[DFT-r2SCAN] diamond cubic Si in Fd-3m, C on Si's site next to interstitial H, charge 0, C3v symmetry, local vibrational mode: the 4th highest of 4: H→D isotope shift of the defect's harmonic vibrational frequency = -9.5 cm⁻¹, ratio of harmonic wavenumbers before and after replacing the H atom in the defect with deuterium = 1.017, ¹²C→¹³C isotope shift of the harmonic frequency for the defect's C atom = -9.7 cm⁻¹
[DFT-r2SCAN] monoclinic hafnium dioxide, Ti-on-Hf substitution neighboring a Si-on-Hf substitution, charge 0, C1 symmetry, local vibrational mode: the highest of 2, mainly a stretch of O-Si (remark: its lab check passed, but had no case like this): ²⁸Si→³⁰Si isotope shift of the harmonic frequency for the defect's Si atom = -4.9 cm⁻¹, harmonic wavenumber shift Δν for ¹⁸O-for-¹⁶O substitution at one oxygen atom 1.65 Å from the defect's silicon = -38.0 cm⁻¹
[DFT-r2SCAN] alpha-aluminium oxide in R3̄c, interstitial H neighboring a C-on-Al substitution, charge +2, C1 symmetry, local vibrational mode: the highest of 6, mainly a stretch of O-H (remark: may depend on the cell's size and k-points; rough, as the stretch pulls hard on its neighbours): H→D isotope shift of the defect's harmonic vibrational frequency = -777.3 cm⁻¹, ratio of harmonic wavenumbers before and after replacing the H atom in the defect with deuterium = 1.369, harmonic wavenumber shift Δν for ¹⁸O-for-¹⁶O substitution at one oxygen atom 1.01 Å from the defect's hydrogen = -9.9 cm⁻¹
[DFT-r2SCAN] beta-silicon nitride, interstitial H neighboring a Ti-on-Si substitution, charge +1, C1 symmetry, local vibrational mode: the highest of 4, mainly a stretch of N-H (remark: rough, as the stretch pulls hard on its neighbours): H→D isotope shift of the defect's harmonic vibrational frequency = -670.4 cm⁻¹, ratio of harmonic wavenumbers before and after replacing the H atom in the defect with deuterium = 1.362, isotopic shift in harmonic frequency on replacing ¹⁴N with ¹⁵N at a site 1.07 Å from the defect's H = -5.7 cm⁻¹